Computed values

According to r2SCAN+rVV10, the reaction C6H17N2Si* + H2O → SiMe2(NMe2)2 + OH* at a full inhibitor layer of bis(dimethylamino)dimethylsilane (bound by SiMe2(NMe2)2 → SiC6H17N2* + ½ H2; 1.2 per nm²) on clean Pt(111) surface (1.67 nm² surface unit cell) has a Bader charge of the reacting C atom at the transition state of -1.03 e, a Bader charge of the reacting O atom at the transition state of -1.05 e and a Bader charge of the reacting H atom at the transition state of 0.36 e. According to r2SCAN+rVV10, the reaction Ru(tmm)(CO)3 → Ru(tmm)(CO)2* + CO* (Ru(tmm)(CO)3 = tricarbonyl(trimethylenemethane)ruthenium) at a full inhibitor layer of (tert-butyl)(dimethylamino)dimethylsilane (bound by SiMe2(tBu)(NMe2) → SiC8H20N* + ½ H2; 1.9 per nm²), less one molecule per cell, on clean Ru(0001) surface (1.57 nm² surface unit cell) (remark: an unconfirmed saddle) has a Bader charge of the reacting C atom at the transition state of 0.49 e. At the r2SCAN+rVV10 level, the reaction C6H11* + H2O → C6H12O + H* at a full inhibitor layer of 3-hexyne (bound by hexyne + H* → C6H11*; 2.7 per nm²) on OH-terminated a-MoO₃ (4.1 OH/nm²) as a model for molybdenum native oxide (1.46 nm² surface unit cell) (remark: an unconfirmed saddle; one patch of a glass that a learned potential made) shows a Bader charge of the reacting C atom at the transition state of -0.39 e and a Bader charge of the reacting H atom at the transition state of 0.59 e. At the r2SCAN+rVV10 level, the reaction C6H18NSi2* → CH2* + C5H16NSi2* at a full inhibitor layer of hexamethyldisilazane (bound by SiMe3(NHSiMe3) → Si2C6H18N* + ½ H2; 2.0 per nm²) on clean W(110) surface (1.48 nm² surface unit cell) (remark: some of the layer's molecules broke further as it was packed) shows a Bader charge of the reacting C atom at the transition state of -1.17 e, a Bader charge of the reacting Si atom at the transition state of 2.62 e and a Bader charge of the reacting N atom at the transition state of -1.94 e.